Within r2SCAN, interstitial Na in RuSi [Pm-3m] (remark: not checked against measurements; it pushes an atom of Si off its site) is found to have a solution energy of Na relative to bulk Na of 7.45 eV. Within PBEsol on r²SCAN geometries, interstitial Fe in TaC [Fm-3m] (remark: not checked against measurements) is found to have a solution energy of Fe relative to bulk Fe of 5.10 eV. Cl trapped at a vacancy of Ti in TiB2 [P6/mmm] (Cl next to 6 B and 2 Ti, including the vacancy's formation, Cl taken from HCl with release of H2, removed Ti referred to the pure element) was studied in PBEsol on rescaled r²SCAN geometries (remark: not checked against measurements), where its solution energy without ZPE correction equals 10.98 eV and its solution energy E_sol with r²SCAN ZPE equals 10.98 eV. Within rev-vdW-DF2 on r²SCAN+rVV10 geometries, one H2 molecule in Si-rich a-SiN:H with 13 at.% H (Si52N56H16 model) (lowest-energy site in one cell, centered 2.09 Å from the nearest atom of the pristine glass, shortest H–H contact 2.10 Å) (remark: not checked against measurements; the glass is a bond-switching model) is found to have a solution energy (relative to the free gas, negative if bound) of 0.03 eV. Within RPBE on r²SCAN geometries, Si-site Na (NaSi) in molybdenum silicide Mo3Si [Pm-3n] (remark: not checked against measurements) is found to have a defect formation energy of dissolved Na, chemical potentials fixed by bulk Na and bulk Si of 4.76 eV. Within PBEsol on r²SCAN geometries, an interstitial Ag atom (Ag(i)) in tantalum nitride TaN [P-62m] (remark: not checked against measurements; may not be converged with the cell's size; it pushes an atom of N off its site) is found to have a solution energy of Ag relative to bulk Ag of 9.87 eV. Within PBEsol on r²SCAN geometries, Rh interstitial in a-Sc2O3 (charge q = +3, E_F − E_VBM = E_g/2, mean of the per-cell minimum-energy sites) (remark: not checked against measurements; a learned potential made the glass) is found to have a solution energy relative to bulk Rh of 2.84 eV and a solution energy relative to an isolated Rh atom of -3.83 eV. Ni-site Li (LiNi) in nickel silicide NiSi2 [Fm-3m] (chemical-potential range limited by precipitation of the pure elements or by vacancies forming spontaneously, without other compounds as competing phases) was studied in optB86b-vdW on r²SCAN geometries (remark: not checked against measurements), where its heat of solution of bulk lithium at the Ni-rich limit equals 2.35 eV and its heat of solution of bulk lithium at the Si-rich limit equals 1.37 eV. Sc on Mo's site in MoSi2 [I4/mmm] (rich limits set by the pure elements or spontaneous vacancies, ignoring other compounds) was studied in PBEsol on r²SCAN geometries (remark: not checked against measurements; may not be converged with the cell's size), where its heat of solution of bulk scandium at the Mo-rich limit equals 1.59 eV and its heat of solution of bulk scandium at the Si-rich limit equals -0.21 eV. Ca on Si's site in TiSi2 [Cmcm] (the lowest of the inequivalent sites, rich limits set by the pure elements or spontaneous vacancies, ignoring other compounds) was studied in optB86b-vdW on r²SCAN geometries (remark: not checked against measurements), where its heat of solution of bulk calcium at the Ti-rich limit equals 1.55 eV and its heat of solution of bulk calcium at the Si-rich limit equals 2.39 eV. Os-site Cd (CdOs) in intermetallic OsAl [Pm-3m] was studied in PBEsol on r²SCAN geometries (remark: not checked against measurements), where its defect formation energy of dissolved Cd, chemical potentials fixed by bulk Cd and bulk Os equals 0.97 eV. Within RPBE on r²SCAN geometries, Ti-site Y (YTi) in titanium nitride Ti2N [P4_2/mnm] (remark: not checked against measurements) is found to have a defect formation energy of dissolved Y, chemical potentials fixed by bulk Y and bulk Ti of 1.86 eV.